Calculations on Be2CuAlTe4 (I-42m) (at 3 GPa) with r2SCAN meta-GGA yield a static dielectric constant of 9.0.